First-principles data

We ran DFT-PBE on a (100)-oriented ZrO2 surface (space group P42/nmc) (9.1 Å film) and found that its computed minimum direct band gap is 3.060 eV. Experimentally, ZrO2 (tetragonal, P42/nmc) has a smallest direct gap of 5.87 eV (film, nanostructure, 5 nm layers in Al2O3 nanolaminate, Al2O3 absorption subtracted, optical transmission and reflection). When Al3SbAs2 (space group P3m1) is calculated with HSE06@PBE, the computed minimum direct band gap is 1.238 eV. We ran PBE0@PBE on a (11-20)-oriented ordered CdS0.5Te0.5 surface (space group R3m) (4.4 Å film) and found that its computed minimum direct band gap is 3.514 eV. We ran HSE06@PBE on a sheet of ordered Sb2Se1.5Te1.5 (space group Pm) (2 layers) and found that its computed minimum direct band gap is 0.669 eV. We ran HSE03 on a (001)-oriented orthorhombic BaF2 surface (space group Pnma) (16.0 Å film) and found that its computed minimum direct band gap is 7.329 eV. Measurements on bulk BaF2 (fluorite, Fm-3m) find a smallest direct gap of 11.0 eV (single crystal, Γ15-Γ1 interband transition, above exciton peak, reflection spectra). When the (11-20) surface of HgZnSe2 (space group P3m1) (8.3 Å film) is calculated with DFT-HSE06, the computed minimum direct band gap is 2.118 eV. When a (010)-oriented Ge2N2O surface (space group Cmc21) (5.8 Å film) is calculated with PBE0@PBE, the computed minimum direct band gap is 3.498 eV. When a (110)-oriented rock-salt NaBr surface (10.5 Å film) is calculated with DFT-HSE06, the computed minimum direct band gap is 4.806 eV. Measurements on bulk NaBr (rock-salt, Fm-3m) find a band gap of 7.5 eV (approximate).